Al-site Mn impurity at the 60° dislocation (b = 1/2⟨110⟩) in cubic Al (Fm-3m) (dislocation with b = 1/2⟨110⟩ lying along ⟨110⟩ in the (111) slip plane, defect–image distance 8.5 Å along the line) was studied in RPBE on PBEsol geometries (remark: the same calculation in r2SCAN missed its lab check), where its binding energy to the dislocation (positive = attractive) equals 0.15 eV.

a single Hf adatom at an A step (with a square microfacet) of Ru(0001) was studied in RPBE (remark: the same calculation in r2SCAN+rVV10 missed its lab check on barriers), where its diffusion barrier for hops on the terrace above the step equals 0.307 eV, its step-edge diffusion barrier (hopping along the step's foot) equals 0.595 eV, its descent saddle-point energy for the hop mechanism, relative to the upper-edge adsorption site equals 0.752 eV, its saddle-point energy for hopping down the step relative to the terrace-diffusion saddle point equals 0.823 eV, its step-down diffusion barrier via atomic exchange, relative to the upper-edge site equals 0.385 eV and its saddle-point energy for step descent by exchange relative to the terrace-diffusion saddle point equals 0.456 eV.

Within DFT-PBEsol, o-Hf0.5Zr0.5O2 (Pca2₁, polar) (ε = +2% (biaxial), (011) film, Hf16Zr16O64 SQS supercell, uniform P reversal, oxygen moving across the cation planes via a Pbcm structure) (remark: the same calculation in r2SCAN+rVV10 missed its lab check; real films switch at far lower fields) is found to have a theoretical intrinsic coercivity from the steepest slope of the polarization-reversal path, forward of 15.2 MV/cm and an intrinsic Ec from the steepest slope of the path (backward) of 15.4 MV/cm.

The reaction AsH3(g) + Cl* → AsH2* + HCl(g) (exchange with a surface group; the molecule's H atom bonds to the surface group's Cl atom, and the rest of the molecule stays on the surface) at a surface Ga atom on otherwise clean GaP(001)-2×4, mixed-dimer model (H adsorbed on a neighboring P atom, simulation cell of 2.36 nm²) was studied in RPBE//r2SCAN+rVV10 (remark: not checked against measurements; includes a rearrangement of the surface; that state lies past the path's highest saddle), where its adsorption energy E_ads of the reactant (negative = exothermic) equals -0.21 eV.

The band of the N-H stretch of NH bonded to Hf and Si (one mode per cell) at the reacting site after the step N-H* + HfCl4 → N-HfCl3* + HCl on a-Si3N4 surface model with NH2 and NH terminations (areal densities of 4.3 and 4.3 nm⁻², respectively) (supercell cross-section 1.2 nm²) was studied in r2SCAN+rVV10 (remark: one small patch, and a learned potential made the glass; the product may have lower forms), where its mean bond distance of the stretching bonds equals 1.013 Å and its Cartesian spring constant between the bonded atoms along the internuclear axis equals 42.0 eV/Å².

An O atom (bonded to 1 In and 2 Ga; 3.15 Å from the defect) at an O vacancy holding one H (charge -1; as H on metal; the missing O was bonded to 2 Ga; nearest metals Ga at 1.9 Å, Ga at 2.3 Å, Zn at 2.6 Å, Ga at 2.9 Å and Zn at 3.0 Å) in amorphous phase of In-Ga-Zn-O with 1:4:1 cation stoichiometry was studied in DFT-r2SCAN (remark: not checked against measurements; a learned potential made the glass; metals trap two of the electrons, and in HSE06 such forms are almost never as stable as charge +1; without the cell's charged background, about 0.2 eV higher per unit of positive charge; with the core hole its sign may differ), where its initial-state O 1s core-level shift (CLS) from the mean O binding energy in the defect-free film equals -0.09 eV and its change in the atom's initial-state O 1s binding energy on introducing the defect equals 0.08 eV.

A silicon atom occupying a zinc lattice site complexed with a lithium atom occupying a zinc lattice site in zincite (ZnO) (most stable configuration of each charge state) was studied in DD-r2SCAN (remark: not checked against measurements), where its lowest principal value of the elastic dipole tensor for q = +1, EF = E_VBM (positive = expansive) equals -5.6 eV, its P2 (principal elastic dipole components ordered P1 ≤ P2 ≤ P3, positive = expansive), q = +1, EF = E_VBM equals -4.6 eV and its highest principal component of the elastic dipole tensor, P_max (charge state +1, Fermi level at the valence band maximum, positive for expansion of the host) equals -3.6 eV.

Within harmonic transition-state theory on optB88-vdW//rev-vdW-DF2, the reaction Ni(CH2CHCH2)(Cp)* → Ni(cyclo[CCHCHCHCH])(CH2CHCH2)* + H* on Al/Ni-terminated NiAl(110) precovered with 12.8 Al per nm² (cell cross-section 0.94 nm^2) (remark: the same calculation in rev-vdW-DF2 missed its lab check on clean surfaces' barriers; the surface itself rearranges; an adsorbate's ring lies on the surface, and has nearly left its metal; an adsorbed state may be short-lived; a lower path, on which other bonds change too, may exist) is found to have a common logarithm of the rate constant of the back reaction in s⁻¹ per site, at 300 °C and unit coverages of -6.9.

Within HSE06 on r2SCAN geometries, an H atom (neighbours Ga at 1.67 Å (which has 4 O), Zn at 1.97 Å (3 O); nearest O at 2.65 and 2.73 Å) at an O vacancy holding one H (charge +1; as H on metal; the missing O was bonded to 1 Ga and 3 Zn; nearest metals Ga at 1.9 Å, Zn at 2.0 Å, Zn at 2.5 Å, Zn at 2.6 Å and Zn at 3.5 Å) in amorphous Ga-Zn oxide (Ga:Zn = 1:2) (remark: such values missed their lab check, which had only other elements; a learned potential made the glass) is found to have a ²H quadrupolar coupling constant (C_Q) of 0.061 MHz and an EFG tensor asymmetry of 0.15.

Within HSE06//r2SCAN+rVV10, the reaction S(surface) + HCl(g) + 1/2 H2(g) → Cl(surface) + H2S(g) on single-layer MoS2 after substitution of 8.6 S/nm² by Cl (1.40 nm^2 surface supercell) (remark: not checked against measurements; a rebuilt layer, which a real surface needn't reach) is found to have a mean ΔE_rxn from 5.7 nm⁻² up to this coverage of 0.50 eV.

Within r2SCAN+rVV10, a loss peak (mostly the O-H stretch of weakly hydrogen-bonded OH bonded to Si) in the infrared difference spectrum (after less before, reacting groups only, field normal to the surface, 20 cm-1 line width) of the step La-O-H* + Hf(NMe2)4 → La-O-Hf(NMe2)3* + HNMe2 (earlier: LaCp3 binds at O-H and loses Cp as CpH, then H2O replaces the grafted group's Cp with OH, releasing CpH (twice)) on α-cristobalite SiO2(101) with 4.9 single silanols per nm² (1.6 nm² cell) (remark: such values missed their lab check in r2SCAN+rVV10; other bonds also changed, which the equation doesn't show; the product may have lower forms) is found to have a harmonic vibrational wavenumber ν̃ of 3771 cm⁻¹.

Within rev-vdW-DF2, the band of the C-C stretch of CH bonded to two C and Co (the lower in wavenumber of 2 such; one mode per cell) at the reacting site after the step CoCp(CO)2 → Co(C5H5)(CO)* + CO* on bare (110)-oriented Mo (supercell cross-section 1.1 nm²) (remark: the product may have lower forms) is found to have a mean bond distance of the stretching bonds of 1.433 Å.

An ordered monolayer of the carboxylic acid C5H10O2 (R-COOH → RCOO* + ½ H2, R = butyl) on Nb(110) (clean surface) (areal density 3.72 nm⁻², 2-molecule supercell) was studied in BEEF-vdW on rev-vdW-DF2 geometries (remark: not checked against measurements), where its surface work function prior to functionalisation equals 4.67 eV.

N on O's site with added H near the interface of amorphous HfO2 on amorphous InGa3Zn2O8 (2.3 Å into the amorphous InGa3Zn2O8 from interface 1) was studied in HISS (remark: one site in one model; includes a wider rearrangement of the stack; its depth differs with its charge; the passivant doesn't stay bonded at the defect; not checked against measurements), where its hydrogen binding energy (positive when bound, relative to the free atom) for a charge-conserving reaction at q = +5 equals 4.51 eV, its hydrogen binding energy (positive when bound, relative to the free atom) for a charge-conserving reaction at q = +4 equals 2.95 eV, its Eb(H) at EF = EV of a-InGa3Zn2O8 (vs. free H atom, Eb > 0 means bound) equals 5.74 eV and its Eb(H) at EF = midgap of a-InGa3Zn2O8 (vs. free H atom, Eb > 0 means bound) equals 3.96 eV.

An O atom (of a hydroxyl; neighbours Zn at 1.98 Å (which has 3 O), Zn at 2.00 Å (4 O); H at 0.977 Å; 0.98 Å from the defect) at interstitial H (charge -1; as a hydroxyl; nearest metals Zn at 2.2 Å, Zn at 2.5 Å, Ga at 2.5 Å, Ga at 2.7 Å and Ga at 2.7 Å) in a-GaZnO (Ga:Zn = 2:1) was studied in r2SCAN ΔSCF (remark: a learned potential made the glass; the structure isn't a minimum in HSE06; metals trap two of the electrons; includes a lasting rearrangement of the glass; without the cell's charged background, about 0.2 eV higher per unit of positive charge), where its O 1s core-level binding energy shift relative to the O average in the defect-free film equals 0.32 eV.

Within HSE06 at r2SCAN's lattice, a sulfur atom occupying an oxygen lattice site complexed with a beryllium atom occupying a gallium lattice site in beta-Ga2O3 (C2/m) (charge -1, at a 4-fold site of Ga and a 3-fold site of O, Cs symmetry, atom: the defect's Be, with 3 O and 1 S as neighbours) is found to have an Einstein frequency along the stiffest axis (all other atoms fixed) of 719 cm⁻¹.

Within DFT-r2SCAN, a technetium atom occupying a gallium lattice site in zinc-blende GaAs (F-43m) (N↑ − N↓ equivalent to 1 μB at q = +1 and 0 μB at q = 0) (remark: such energies were too low in their lab check) is found to have a vertical photoluminescence energy for electron capture at charge +1 of 0.85 eV and a vertical optical transition energy for hole ionization at q = +1 of 0.10 eV.

An ordered monolayer of the phosphonic acid C11H26NO3P (R-PO(OH)2 → RPO3H* + ½ H2, R = 11-aminoundecyl) on Ir(111) (clean surface) was studied in r2SCAN+rVV10 on rev-vdW-DF2 geometries (remark: not checked against measurements; a thicker slab probably binds a little more strongly; a small difference, which magnifies errors), where its ΔE_rxn per additional molecule for a coverage change from 3.93 to 4.49 nm⁻² (exothermic if negative) equals -2.3 eV and its ΔE_rxn per additional molecule for a coverage change from 4.49 to 5.24 nm⁻² (exothermic if negative) equals -2.2 eV.

Within HSE06+D3(BJ)//r2SCAN+rVV10, the Nb_n cluster (n = 6) adsorbed on a 1T-phase HfS2 monolayer (lowest total energy among the structures sampled, no cluster-surface reaction) (remark: the same calculation in r2SCAN+rVV10 missed its lab check; rests on an intact structure that is metastable against reacting with the surface) is found to have an energy gain per atom on clustering of isolated adatoms (positive if clustering is favorable) of 0.34 eV, a mean adsorption energy per atom relative to free atoms (positive = exothermic) of 5.01 eV and a ΔE of fission into supported clusters of size 4 and 2 of 1.19 eV.

gaseous S(OiPr)2 (name: diisopropoxosulfur) was studied in binary-encounter-Bethe (BEB) theory on G0W0 levels//ωB97X-D3(BJ) (remark: not checked against measurements), where its electron energy at the peak of the ionisation cross section equals 76 eV.

the gas-phase ligand exchange Ti(CH3)2Cp2 + AlCl3 → Ti(CH3)2CpCl + AlCpCl2 was studied in ωB97M-V//ωB97X-D3(BJ) (remark: not checked against measurements; a lower saddle may exist), where its TS enthalpy at 298 K relative to separated reactants (singlet pathway, step 2 of 2) equals 18.5 kJ mol⁻¹.

Within HSE06 on r2SCAN geometries, an O vacancy holding one H (charge 0; as H on metal; the missing O was bonded to 1 Ga and 2 Zn; nearest metals Ga at 1.9 Å, Zn at 2.0 Å, Zn at 2.3 Å, In at 2.8 Å and Zn at 3.5 Å) in amorphous phase of In-Ga-Zn-O with 1:1:4 cation stoichiometry (remark: not checked against measurements; a learned potential made the glass; it may ionize in a larger cell; this form is never the stable one in HSE06) is found to have an rms EPR linewidth ΔB_rms (whole pattern, In, Ga and H hyperfine structure) of 509.3 mT, a standard deviation of the full EPR spectrum due to In, Ga and H hyperfine splittings excluding the largest-contributing nucleus of 5.9 mT and an unpaired-spin participation ratio relative to the cell size (about 160 atoms) of 0.028.

Within DD-r2SCAN, a fluorine interstitial complexed with a lanthanum atom occupying a hafnium lattice site in monoclinic HfO2 (P2_1/c) (most stable configuration of each charge state) (remark: not checked against measurements) is found to have a relaxation volume (charge state -2, electron reservoir at the VBM) of 19.3 Å³, a relaxation volume in charge state -2 with the Fermi level at the conduction band minimum of 16.8 Å³, a biaxial strain coefficient of the formation energy ((001) plane, tensile strain positive) in charge state -2, Fermi energy at the valence-band maximum of -255 meV/% and a formation energy strain slope, uniaxial tension ∥ [100], q = -2, EF − E_VBM = 0 of -149 meV/%.

Sc-doped polar orthorhombic HfO2 (Pca2₁) with Sc on 12.5% of cation sites and charge-compensating vacancies on 3.12% of O sites (+2% biaxial strain relative to the polar phase's (001) plane, lowest-energy orientation for this phase, one Hf28Sc4O62 SQS cell) was studied in HSE06 on r2SCAN+rVV10 geometries (remark: not checked against measurements), where its calculated energy gap (counting any defect levels) equals 5.45 eV.

Within optB86b-vdW on r2SCAN geometries, beryllium diffusion via vacancies in cubic TaC (Fm-3m) (Ta-site substitutional–vacancy pair, vacancy also on the Ta site) (remark: not checked against measurements; the lowest pair isn't fully relaxed) is found to have an Eb(solute–vacancy), with Eb > 0 for attraction of -0.08 eV.

An oxygen vacancy defect complexed with a strontium atom occupying a zirconium lattice site in monoclinic ZrO2 (P2_1/c) (most stable configuration of each charge state) was studied in DFT-HSE06 (remark: not checked against measurements), where its defect relaxation volume for q = 0 equals 8.2 Å³, its slope of the defect formation energy versus biaxial strain in the (001) plane (tensile positive) for charge state 0 equals -146 meV/% and its slope of defect formation energy vs. axial tensile strain, uniaxial stress in the [100] direction, q = 0 equals -38 meV/%.

Within r2SCAN+rVV10, the reaction ScBr2* + F* → Sc vacancy + ScFBr2(g) at a top Sc atom (originally bonded to 6 F) on ScF3(100) at its sixfold site (1.62 nm² cell) (remark: not checked against measurements; includes a rearrangement of the surface; the vacancy's form may be peculiar to r2SCAN+rVV10) is found to have an etch product desorption energy of 4.79 eV.

inward diffusion of B at the Si-terminated PtSi(011) surface (axes b < a < c, 1.3 B atoms/nm², from its most stable site up to 2.37 Å deep to that 2.37 to 4.73 Å deep) was studied in rev-vdW-DF2 + harmonic transition-state theory (remark: not checked against measurements; a host atom moved far off its site), where its log10 k (k in s⁻¹) at 200 °C equals -0.8, its log10 k (k in s⁻¹) at 300 °C equals 1.6 and its log10 k (k in s⁻¹) at 400 °C equals 3.3.

Within LAK on r2SCAN geometries, an O atom (bonded to 2 Ga and 2 Zn at 1.87 to 2.10 Å) in a-GaZnO (Ga:Zn = 1:1) (pristine structure from quench run 8) (remark: such values missed their lab check; a learned potential made the glass) is found to have a C_Q (e²qQ/h) of ¹⁷O of -1.78 MHz.

the TS of the ligand exchange SiH2I2(g) + BBr3(g) → SiHBrI2(g) + BHBr2(g) (reaction path with spin multiplicity 1) was studied in ωB97X-D3(BJ), where its r(Si–H) for the bond being broken equals 1.66 Å, its MBO(Si–H) for the breaking bond equals 0.47, its r(B–Br) for the bond being broken equals 2.04 Å, its MBO(B–Br) for the breaking bond equals 0.92, its forming Si–Br bond length equals 2.60 Å and its Si–Br Mayer bond order (forming bond) equals 0.52.

Si–Ge bond oxidation by aqueous H2O2/HF in the SiH3-GeH3 cluster model of SiGe (stepwise oxidation mechanism, with 3 additional explicit waters, etchant as a preformed complex at 1 M) was studied in ωB97M-V/SMD//B3LYP-D4 (remark: this method missed its lab check; ωB97M-V's barriers for Ge and SiGe are far above those from measured etch rates), where its gas-phase electronic energy component of the Gibbs free energy of activation at 25 °C equals 118.5 kJ mol⁻¹, its continuum solvation contribution to the Gibbs energy of activation at 25 °C equals -31.8 kJ mol⁻¹, its ZPE correction to the activation free energy at 25 °C equals -3.7 kJ mol⁻¹, its thermal enthalpy contribution to the Gibbs free energy of activation at 25 °C equals 0.1 kJ mol⁻¹ and its −TΔS contribution to ΔG‡ at 25 °C equals 47.5 kJ mol⁻¹.

the gas-phase dissociative electron attachment e⁻ + Ti(OMe)4(AsH3) → Ti(OMe)4⁻ + AsH3 was studied in ωB97M-V//ωB97X-D3(BJ) (remark: not checked against measurements), where its thermochemical reaction threshold ΔE(0 K) equals -0.38 eV.